{"compound": "CdMg5Se6", "space_group": "P3m1, trigonal", "method": "SevenNet-0 (machine-learned potential)", "bulk modulus [GPa]": 46}
{"compound": "1T-CrTe2", "space_group": "P-3m1, trigonal", "system": "2D sheet, number of layers: 4", "method": "r²SCAN+rVV10", "workfunction [eV]": 5.57}
{"compound": "WMoSe2Te2", "system": "2D sheet", "method": "PBE", "effective mass of electrons [m0]": 0.51}
{"compound": "3C-SiC", "space_group": "F-43m", "system": "(110) surface, 4.6 Å film, hydrogen-capped", "method": "HSE06@PBE", "E_vac − E_VBM [eV]": 5.88}
{"compound": "Si3Ge2Sn", "space_group": "P3m1, trigonal", "system": "neutral vacancy on the Sn sublattice, 24-atom supercell", "method": "PBEsol", "electronic density of states near the Fermi level (within about 0.4 eV) [states/eV per atom]": 0.270}
{"compound": "fcc Pd", "system": "Ag at a substitutional site, 1 in every 27 substituted", "method": "PBEsol", "remark": "doubtful: it includes the strain energy of another functional's geometry", "energy of substitution [eV]": 0.01}
{"compound": "SnO2", "space_group": "I-42d, tetragonal", "system": "(1 1 0) slab, 6.2 Å thick film", "experiment": "SnO2 (P42/mnm): electron affinity 4.8 eV", "method": "r2SCAN", "electron affinity χ [eV]": 5.99}
{"compound": "BaSrTi2O6", "space_group": "Fm-3m, cubic", "method": "PBEsol", "remark": "doubtful", "hole effective mass (harmonic mean over directions) [m0]": 1.109}
{"compound": "BaSrTiSnO6", "space_group": "Pmmm, orthorhombic", "method": "MACE-MPA-0 (machine-learned potential)", "bulk modulus [GPa]": 149}
{"compound": "CuCrAsBr", "space_group": "R3m, rhombohedral", "system": "(11-20) slab, 3.7 Å thick film", "method": "PBE", "E_vac − E_VBM [eV]": 5.10}
{"compound": "Si2CGe", "space_group": "P3m1, trigonal", "system": "(11-20) slab, 3.4 Å thick film", "method": "PBEsol", "electron affinity χ [eV]": 4.29}
{"compound": "InSbTe3", "space_group": "Cc, monoclinic", "method": "PBE", "minimum distance between any two atoms [Å]": 2.822}